Calculated properties

With harmonic transition-state theory on optB88-vdW//rev-vdW-DF2, we obtain for Rh(acac)(ads) + O(ads) → Rh(ads) + CH₃C(O)₂CHC(CH₃)O(ads) on Rh(100) (acac: acetylacetonate) (remark: the same calculation in rev-vdW-DF2 missed its lab check on barriers) a common logarithm of the rate constant of the forward reaction in s⁻¹ per site, at 200 °C and unit coverages of -2.9, a common logarithm of the rate constant of the forward reaction in s⁻¹ per site, at 300 °C and unit coverages of -0.2, a common logarithm of the rate constant of the forward reaction in s⁻¹ per site, at 400 °C and unit coverages of 1.7 and a 300 °C reverse rate constant per site at unit coverages, log10(k/s⁻¹) of 6.6.
Calculations on Ti substituting for Sc at the coincidence interface of Al3Sc(111) with Si-terminated 3C-SiC(111) (one solute atom per 1.16 nm², matched at 4:13 surface cells, rotated by 13.9°, SiC strained by 4.1% and 4.1%) with GGA-PBEsol (remark: the same calculation in r2SCAN missed its lab check; an idealized interface, with no sites tried inside the SiC; the conductor would break within itself first; includes a transfer of charge that parted faces wouldn't have) yield a change in ideal work of separation per segregant atom, Rice-Wang thermodynamic model, segregant on the SiC fracture surface (negative if embrittling) of 2.51 eV.
Calculations on bond cleavage in Ta(CH₃O)₄(NH₂)* yielding Ta(CH₃O)₄(NH)* + H* on ε-TaN(101̄1) terminated by N atoms with rev-vdW-DF2 yield a N-H bond length in the transition state (breaking bond) of 1.47 angstrom, a ν‡ (magnitude of the imaginary frequency, fixed slab) of 1384 cm-1, a net charge on the adsorbate at the saddle point (Bader partitioning) of -0.99 e and a ZPE difference between transition state and initial state of -0.21 eV.
Calculations on a Ga atom (bonded to 4 O at 1.82 to 1.96 Å) in amorphous Ga-Zn oxide (Ga:Zn = 5:1) (defect-free, quenched sample 4) with r²SCAN with semicore states (remark: such values missed their lab check; a learned potential made the glass) yield a ⁷¹Ga QCC (C_Q) of 27.5 MHz.
With r²SCAN + harmonic transition-state theory, we obtain for one additional Cl atom incorporated in an amorphous Ti₄₂Si₈N₅₀ matrix (neglecting quantum-mechanical tunneling, mean for the set of cells) (remark: not checked against measurements; a most stable site has a host atom moved to another place, and a lower one may have been missed; the glass itself settled at a site, which makes this unsure; a site's energy may be too low, if the glass itself settled; the glass itself settled at a saddle, which makes this unsure; mostly host atoms move at a saddle, so the prefactor is poor; for H in metallic glasses such barriers are mostly above the measured ones; a learned potential made the glass; may be off by several orders of magnitude) a decimal logarithm of diffusivity D in m²·s⁻¹ at T = 25 °C of -76.2, a decimal logarithm of diffusivity D in m²·s⁻¹ at T = 100 °C of -62.2 and a decimal logarithm of diffusivity D in m²·s⁻¹ at T = 400 °C of -37.6.
With r2SCAN meta-GGA, we obtain for Ni on Ge's site in α-quartz GeO2 [P3121] (remark: this charge state isn't settled) a local magnetic moment on the Ni atom in charge state 0, within its PAW sphere of 2.07 μB, a local magnetic moment on the Ni atom in charge state -1, within its PAW sphere of 2.00 μB and a local magnetic moment on the Ni atom in charge state -2, within its PAW sphere of 1.68 μB.
Calculations on a Ga atom (with a share of the trapped electrons; neighbours O at 1.88, 1.92 and 2.06 Å; nearest metal Zn at 2.41 Å; 2.23 Å from the defect) at an O vacancy (charge 0; the missing O was bonded to 2 Ga and 2 Zn; nearest metals Zn at 2.1 Å, Ga at 2.2 Å, Ga at 2.2 Å, Zn at 2.3 Å and Ga at 3.5 Å) in amorphous Ga-Zn oxide (Ga:Zn = 2:1) with HSE06 ΔSCF on r²SCAN geometries (remark: not checked against measurements; a learned potential made the glass) yield a gallium 2p core-level binding energy minus its mean value in the film without defects of -0.87 eV.
With harmonic transition-state theory on rev-vdW-DF2, we obtain for the reaction cyclo[CH2CH2CH2CHCH]* → cyclo[CH2CH2CHCHCH]* + H* on Mo/N-terminated β-Mo2N(001) (remark: this method missed its lab check on barriers) a log10 of the forward rate coefficient in s⁻¹ at 200 °C of 11.3, a log10 of the forward rate coefficient in s⁻¹ at 300 °C of 11.5, a log10 of the forward rate coefficient in s⁻¹ at 400 °C of 11.7, a 300 °C reverse rate constant per site at unit coverages, log10(k/s⁻¹) of 6.1 and a log10 of the reactive sticking coefficient at 300 °C of 0.0.